- magnesium at a Σ5 coincidence-site-lattice symmetric tilt boundary in fcc Rh, (310) plane and [001] tilt axis, occupying Rh lattice sites, 4.38 solutes per nm²: r2SCAN (remark: the solute changed the boundary's structure) shortest Mg–Rh interatomic distance 2.70 angstrom, Bader-analysis charge state of the magnesium solute (negative = electrons gained) 1.62 e, change in grain boundary normal expansion with respect to the clean boundary 0.05 angstrom
- the aqueous cleavage of the Si-N bond of SiCl(OH)2-NHSiH3 (a cluster model of nitride with leftover Cl) by HF with HCl, 3 further explicit waters, etchant at 1 mol/L, its parts already together, associative path: ωB97M-V/SMD//B3LYP-D4 (remark: this method missed its lab check) G(reactant complex) − G(separated reactants) at 25 °C 17.8 kJ/mol, ΔG of TS1 for Si-F bond formation at 25 °C with respect to the separate reactants 39.6 kJ/mol, free energy of the adduct intermediate relative to the isolated reactants at 25 °C -26.6 kJ/mol, ΔG_TS2 relative to the free reactants (Si-N breaking, T = 25 °C) -4.9 kJ/mol, Gibbs free energy of the product complex relative to the separated reactants at 25 °C -67.7 kJ/mol
- amorphous In-Ga-Zn-O (In:Ga:Zn = 3:2:1), O atom (neighbours Ga at 1.81 Å (which has 4 O), In at 2.11 Å (5 O), In at 2.16 Å (6 O)), melt-quench model no. 3, without defects: HSE06 ΔSCF on r²SCAN geometries (remark: not checked against measurements; a learned potential made the glass) O 1s core-level binding energy shift relative to the O average in the defect-free film -0.08 eV
- buckled-dimer Si0.5Ge0.5(100)p(2×2) surface without adsorbates, C atom (bonded to 3 H and C) of intact adsorbed EtSH, 0.82 nm⁻² coverage: HSE06 ΔSCF on r²SCAN+rVV10 geometries (remark: not checked against measurements; one random arrangement of the alloy) Eb(C 1s) − Eb(1s of C bonded to 3 H and C in gaseous EtSH) -0.50 eV
- amorphous Ga2O3, O atom (bonded to 3 Ga; 3.38 Å from the defect) at an O vacancy with one H 3.0 Å away (charge -1; as H on metal; the missing O was bonded to 3 Ga; the metals nearest to the vacant site are Ga at 1.5 Å, Ga at 1.8 Å, Ga at 2.3 Å, Ga at 3.2 Å and Ga at 3.5 Å): LAK on r²SCAN geometries (remark: such values missed their lab check; a learned potential made the glass; metals trap two of the electrons) ¹⁷O quadrupolar coupling constant C_Q 5.41 MHz
- rutile GeO2, nitrogen-nitrogen pair (N_O–N_O), charge-state-specific ground-state geometry: HSE06 (remark: its two charges lie on unlike sites or axes; not checked against measurements) trap level Et − Ev (0/-1) 2.15 eV, linear pressure coefficient of ε(0/-1) − E_VBM 4 meV/GPa, pressure dependence of the (0/-1) level depth below EC, d(EC − ET)/dP 48 meV/GPa
- hydroxyl-covered monoclinic ZrO2(001) with 7.5 bridged OH groups per nm², band of the bend of OH bonded to Hf and two Zr (the lower in wavenumber of 2 such; one mode per cell) at the reacting site after the step O-H* + HfCl4 → O-HfCl3* + HCl, 1.1 nm² per periodic cell: rev-vdW-DF2 (remark: such values missed their lab check in r2SCAN+rVV10; the product may have lower forms; less sure, as it couples to atoms that were held) harmonic frequency ω 561 cm⁻¹
- MoSi2 (space group I4/mmm), randomly placed Mo atoms on Si sites, 12.2 per 100 lattice sites, i.e. 18% of the Si sublattice, ferromagnetic initialization: PBEsol (remark: a cell changed shape, which a film might not allow; relaxed without spin) magnetic moment magnitude averaged over atoms 0.00 μB, maximum absolute atomic magnetic moment 0.00 μB
- gas-phase reaction Cu[MeC(NMe)2] + CH3 → Cu(CH3NC(CH2)NCH3) + CH4, Me-amd: N,N'-dimethylacetamidinate: ωB97M-V//ωB97X-D3(BJ) Eckart κ(T) for the highest transition state at T = 100 °C 9.4, Eckart κ(T) for the highest transition state at T = 200 °C 3.7, Eckart κ(T) for the highest transition state at T = 300 °C 2.4, Eckart κ(T) for the highest transition state at T = 400 °C 1.9
- SiFI3* → SiFI2* + I* on Co/Si-terminated CoSi2(110): optB88-vdW//rev-vdW-DF2 (remark: the same calculation in rev-vdW-DF2 missed its lab check) ETS − EIS, with the adsorbed reactant as initial state 0.15 eV, apparent activation barrier, referenced to the gas-phase reactant -0.95 eV
- F/2H-MoS2 (adatom on a free-standing monolayer, εxx = εyy = +2%): HSE06 (remark: not checked against measurements) ΔHf(q = 0) vs F2 gas -0.29 eV
- α-GaN, oxygen-manganese pair (O_N–Mn_Ga), charge +1, spin 2, about Cs symmetry, nucleus: O with 3 Ga at 1.99 to 2.00 Å and 1 Mn at 2.15 Å, part of the defect, 2.15 Å from the atom with the most spin: r²SCAN on HSE06 geometries electric quadrupole interaction constant eQV_zz/h of O-17 2.27 MHz, local spin population from Voronoi analysis 0.082 electrons
- rock-salt MgO, palladium substitutional on magnesium (Pd_Mg), M_tot = 2 μ_B at q = 0, M_tot = 1 μ_B at q = -1: HISS (remark: such barriers missed their lab check, and real ones can be far lower) Marcus activation energy for electron capture by the defect in charge state 0 0.37 eV, classical activation energy for hole capture at charge -1, from the CC diagram 2.50 eV, Marcus barrier for hole capture in charge state -1 2.01 eV
- a-Na2Si2O5, one Ar atom, most stable location in one simulation box, center-to-nearest-atom distance in undisturbed glass: 2.26 Å, shortest contact: Ar···Na 2.73 Å: PBE0-D3(BJ) on r²SCAN+rVV10 geometries (remark: not checked against measurements; a learned potential made the glass; bonds of the glass change) gas insertion energy E_ins (w.r.t. the free gas, negative for binding) 0.09 eV
- amorphous indium gallium oxide with an atomic In:Ga ratio of 3:1, In atom (bonded to 6 O at 2.12 to 2.52 Å), melt-quench model no. 5, without defects: LAK on r²SCAN geometries (remark: such values missed their lab check, which had only other elements; a learned potential made the glass) C_Q(¹¹⁵In) 269 MHz
- amorphous gallium zinc oxide with an atomic Ga:Zn ratio of 2:1, O atom (bonded to 3 Ga at 1.88 to 1.92 Å), melt-quench model no. 6, without defects: r²SCAN with semicore states (remark: such values missed their lab check; a learned potential made the glass) ¹⁷O quadrupolar coupling constant C_Q 6.10 MHz
- N2H4* → 2 NH2* on CO-precovered Mo(110) (7.1 CO/nm²), slab cell with a surface area of 1.12 nm²: harmonic transition-state theory on rev-vdW-DF2 (remark: this method missed its lab check on clean surfaces' barriers) log10 of the rate constant of the forward reaction in s⁻¹ at 200 °C 7.5, log10 of the rate constant of the forward reaction in s⁻¹ at 300 °C 8.6, log10 of the rate constant of the forward reaction in s⁻¹ at 400 °C 9.3, log10 of the reverse rate constant in s⁻¹ at 300 °C, per site at unit coverages -10.6
- gas-phase exchange SiH(N(CH3)2)3 + SiH2Cl2 = SiCl(N(CH3)2)3 + SiH3Cl: PBE0-D3(BJ)//ωB97X-D3(BJ) (remark: not checked against measurements; part of the path wasn't followed, so the barrier may be higher) 298 K activation enthalpy for the singlet channel measured from the separated-reactant asymptote 111.0 kJ/mol
- isolated Pt adatom on the bare NiAl(110) surface: rev-vdW-DF2 (remark: the same calculation in r2SCAN+rVV10 missed its lab check on metal adatoms) adatom binding energy relative to the free atom (negative = bound) -5.585 eV
- Re (space group P63/mmc), nitrogen interstitial (N_i), 1 bar N2 atmosphere, in the absence of compound formation: PBEsol on rescaled r²SCAN geometries (remark: the same calculation in r2SCAN missed its lab check on heats of solution) log10 of the equilibrium concentration of dissolved N in atoms per host atom at 100 °C -4.6, log10 of the equilibrium concentration of dissolved N in atoms per host atom at 400 °C -4.6, log10 of the equilibrium concentration of dissolved N in atoms per host atom at 800 °C -4.5
- α-quartz SiO2(10-10) with 7.6 vicinal silanols per nm², recoil ejection of O from the surface, outward normal impulse on the oxygen atom, bound to the surface via 2 silicon neighbors and recessed 1.12 Å from the highest atom, 1.31 nm² simulation cell at 0 K: RPBE on r²SCAN geometries (remark: not checked against measurements) frozen-geometry removal energy E_rem of neutral O 8.70 eV
- the reaction SiH2Cl2* → SiHCl2* + H* on Ru/Si-terminated CsCl-type RuSi(110) precovered with 6.2 CO per nm², 0.97 nm² cell: r²SCAN+rVV10//rev-vdW-DF2 (remark: the same calculation in rev-vdW-DF2 missed its lab check on clean surfaces' barriers) ETS − EIS, with the adsorbed reactant as initial state 0.62 eV, reverse activation barrier from the separately adsorbed products 1.07 eV, apparent activation barrier, referenced to the gas-phase reactant -0.68 eV, ΔEa,app (covered − clean), with gas-phase reference states 0.83 eV
- interstitial O near the interface of SiO2 on the polar faces of 4H-SiC, 0.6 Å into the amorphous SiO2 from interface 2, the C face, (000-1), of 4H-SiC against SiO2, bonded to 2 Si at charge 0, bonded to 2 Si at charge -2, Fermi level at the VBM of 4H-SiC, against O2 molecules: HISS (remark: one site in one model; the defect moves or rebonds away from this site; not checked against measurements) E_f (q = 0) -2.51 eV
- gas-phase ligand-exchange reaction NiCl2 + SiH2Cl2 → NiHCl + SiHCl3: transition-state theory with Eckart tunneling on r²SCAN-D4//ωB97X-D3(BJ) (ωB97X-V for some structures) (remark: not checked against measurements) log₁₀[k∞(100 °C)/(cm³ molec⁻¹ s⁻¹)] -18.8, log₁₀[k∞(200 °C)/(cm³ molec⁻¹ s⁻¹)] -17.7, log₁₀[k∞(300 °C)/(cm³ molec⁻¹ s⁻¹)] -17.0, log₁₀[k∞(400 °C)/(cm³ molec⁻¹ s⁻¹)] -16.5